Compound & Space group & Case & Functional & Remark & Result \\
\hline
hexagonal zirconium monoxide & - & - & SCAN & - & density of states within about 0.4 eV of the Fermi energy 0.054 states/eV per atom \\
IrAl$_{6}$Si$_{2}$ & P31m & neutral Al vacancy defect (Vac$_{\mathrm{Al}}$) (4-fold site), 27-atom cell, from the pure elements & HSE06 & doubtful: it includes the strain energy of another functional's geometry & formation energy E$_{f}$ 1.92 eV \\
CrRh$_{2}$ & I4$_{1}$/amd & (001) surface, 5.6 Å film & r2SCAN & doubtful & magnetization M 0.69 μB per atom \\
SrNiF4 & Cmc21 & - & LDA & not the ground state & largest local magnetic moment (spin contribution) 1.671 μB \\
VTa$_{4}$NbC$_{6}$ & P3m1 & neutral Nb vacancy defect (Va$_{\mathrm{Nb}}$), 48-atom cell, from the pure elements & PET-OMat-S (machine-learned potential) & - & formation energy E$_{f}$ 3.71 eV \\
LaAlTa$_{2}$O$_{8}$ & Cm & - & HSE06 & - & calculated widest DOS gap near the Fermi level E$_{F}$ 4.978 eV; calculated gap between the highest occupied and lowest unoccupied levels 4.978 eV \\
low-temperature orthorhombic lanthanum cuprate & - & Co incorporated on the Cu sublattice (Co$_{\mathrm{Cu}}$), 1 in 4 & HSE06 & - & total spin moment per cell 2 μB; largest local magnetic moment (spin contribution) 2.573 μB \\
Rb$_{3}$CoH$_{6}$ & Fm-3m & neutral Rb vacancy defect (Vac$_{\mathrm{Rb}}$) (12-fold site), 40-atom cell & PBEsol & - & average outward displacement of the defect's nearest neighbors 0.138 Å; maximum host-atom displacement Δr$_{max}$ 0.320 Å \\